DFT results

Q: What does PBEsol give for InAlN2 (R3m)?
A: The Θ_D (elastic) is 524.3 K.

Task: estimate the PBEsol result for TiNbRu2 (P4/mmm).
Answer: Θ_D (elastic) 409.4 K

Q: What does PBEsol give for Zr2CB (P-3m1)?
A: The Θ_D (elastic) is 588.4 K.

Q: What does PBEsol give for Si2GeSn (P-4m2) (under biaxial strain of -1% in the (001) plane)?
A: The Θ_D (elastic) is 374.9 K.

Q: What does PBEsol give for wurtzite InN (P63mc) (-3% biaxial strain in the (0001) plane)?
A: The Θ_D (elastic) is 366.1 K.
When unstrained InN (wurtzite, P63mc) is measured, the Debye temperature is 660 K (calorimetric, calorimetry).

Task: estimate the r2SCAN result for MgCu2 (P6/mmm).
Answer: Θ_D (elastic) 359.9 K
In the lab, MgCu2 (C15, Fd-3m) shows a Debye temperature of 332 K.

Q: What does PBEsol give for smithsonite (ZnCO3) (R-3c)?
A: The Θ_D (elastic) is 557.4 K.

Q: What does PBEsol give for AgInSe2 (silver indium diselenide) (R-3m)?
A: The Θ_D (elastic) is 197.0 K.
When AgInSe2 (chalcopyrite, I-42d) is measured, the Debye temperature is 138 K (single crystal).

Task: estimate the PBEsol result for RuNiSi2 (P4/mmm).
Answer: Θ_D (elastic) 477.6 K

Task: estimate the PBEsol result for BaAlGa (P-6m2).
Answer: Θ_D (elastic) 257.4 K

Task: estimate the PET-OMAD-S (machine-learned potential) result for Ba4S3O (Pm-3m).
Answer: Θ_D (elastic) 257.5 K

Task: estimate the PBEsol result for CaPbSe2 (P4/mmm).
Answer: Θ_D (elastic) 241.5 K

Task: estimate the PBEsol result for Na2BrF (P4/mmm).
Answer: Θ_D (elastic) 280.4 K

Q: What does PBEsol give for Sn3PbO8 (Immm)?
A: The Θ_D (elastic) is 446.2 K.

Q: What does PBEsol give for TaWMo2 (Fm-3m)?
A: The Θ_D (elastic) is 386.5 K.

Q: What does PBEsol give for alpha-Ti (P63/mmc) (at 15 GPa)?
A: The Θ_D (elastic) is 395.6 K.
In experiments on Ti (α, P63/mmc) at ambient pressure, the Debye temperature is 420 K (calorimetric).